| crystal | case | method | remark | result |
|---|---|---|---|---|
| amorphous Si2N2O with 1.7 NH2, 3.4 OH and 3.4 NH per nm² | etch step (*N)(*O)2SiF + HF(g) + NH3(g) → (*N)(*O)SiF2 + *OH + NH3(g) (HF breaking the Si-O back bond, with NH3 as the proton's relay), at the Si that starts bonded to F at 1.59, O at 1.62, O at 1.62 and N at 1.70 Å, whose 1.62 Å bond breaks, 1.18 nm² cell | r²SCAN+rVV10 | one patch of a glass that a learned potential made; one site of one small amorphous model; the surface is metastable, as it has a lower form | highest occupied orbital energy of the initial slab on the absolute vacuum scale -6.01 eV; E_LUMO (slab, before reaction, vs. vacuum) -1.52 eV |
| monoclinic ZrO2(-111) bearing 2.3 terminal OH, 2.3 bridging OH and 2.3 H2O per nm² (hydroxylated) | reaction O-H* + MoO2Cl2 → O-MoO2Cl* + HCl (first ligand exchange), 1.33 nm² surface cell | r²SCAN+rVV10 | - | top of the slab's occupied states referenced to vacuum before the step -6.65 eV; pre-reaction slab LUMO (vs. vacuum) -2.17 eV |
| Ge(100)-(2×1), with one H on each dimer atom | etch step (*Ge)2(*GeH)Ge• + CHF3(g) → (*Ge)2(*GeH)GeF + CHF2(g) (the dangling bond taking F from CHF3), 1.28 nm² cell | r²SCAN+rVV10 | its k-points omit Γ, so the gap may be too wide | highest occupied orbital energy of the initial slab on the absolute vacuum scale -4.93 eV; E_LUMO (slab, before reaction, vs. vacuum) -4.18 eV; highest occupied energy level of the slab relative to vacuum after the reaction step and removal of any gaseous product -5.22 eV |
| α-cristobalite SiO2(101) with 4.9 single silanols per nm² | etch step (*NH)2(*O)SiF + H(g) → (*NH)2SiHF + *O• (H• breaking the Si-O back bond, from the Si side; NH in place of two of the site's O neighbours), 1.63 nm² cell | r²SCAN+rVV10 | - | highest occupied orbital energy of the initial slab on the absolute vacuum scale -7.32 eV; E_LUMO (slab, before reaction, vs. vacuum) -1.47 eV; out-of-plane dipole change per cell with the reaction products still adsorbed (relative to the surface before reaction, positive outwards) 0.08 e Å |
| AlN(10-10) with NH2 and H coadsorbed on all surface Al and N sites, respectively (one per site) | reaction N-H* + N-Al(NH2)2* → (N)2Al(NH2)* + NH3 (condensation; following N-H* + AlMe3 → N-AlMe2* + CH4 and then N-AlMe2* + NH3 → N-AlMe(NH2)* + CH4 and then N-AlMe(NH2)* + NH3 → N-Al(NH2)2* + CH4; the grafted Al is bonded to one N and one NH2 of the surface), 0.93 nm² surface cell | r²SCAN+rVV10 | may be largely strain | highest occupied level of the slab relative to the vacuum level after the reaction and removal of any gaseous product -5.02 eV; lowest unoccupied eigenvalue of the final-state slab (E_vac = 0, any gas-phase product removed) -1.74 eV; Δμ_⊥ per cell after the step vs. the surface before it (positive outward, any gas product removed) 0.01 e Å |
| (0001) surface of β-Si3N4 terminated by Cl (6.0 nm⁻²) and NH (6.0 nm⁻²) | etch step (*N)SiCl3 + HCl(g) → *NH + SiCl4(g) (HCl breaking the last Si-N back bond; once the site has reacted with 2 HCl), 1.50 nm² supercell | r²SCAN+rVV10 | includes the strain of a crowded layer; one edge is a state of the slab's back | highest occupied orbital energy of the initial slab on the absolute vacuum scale -6.51 eV; E_LUMO (slab, before reaction, vs. vacuum) -1.89 eV; highest occupied energy level of the slab relative to vacuum after the reaction step and removal of any gaseous product -6.28 eV |
| (110) face of In0.5Ga0.5As with no preadsorbed species | etch step *GaF + HF(g) → *GaF-F + H (on 1 As) (HF splitting its H-F bond; once the site has reacted with 1 HF), 1.46 nm² supercell | r²SCAN+rVV10 | its k-points omit Γ, so the gap may be too wide; the alloy is an ordered stand-in | highest occupied orbital energy of the initial slab on the absolute vacuum scale -5.59 eV; E_LUMO (slab, before reaction, vs. vacuum) -3.93 eV |
| F-Si(110) surface with each top Si atom singly terminated | etch step (*Si)(*SiF)2SiF + H2O(g) → (*Si)(*SiF)2Si(OH) + HF(g) (H2O replacing F), 1.25 nm² supercell | r²SCAN+rVV10 | its k-points omit Γ, so the gap may be too wide | highest occupied orbital energy of the initial slab on the absolute vacuum scale -7.01 eV; E_LUMO (slab, before reaction, vs. vacuum) -5.02 eV; highest occupied energy level of the slab relative to vacuum after the reaction step and removal of any gaseous product -6.88 eV |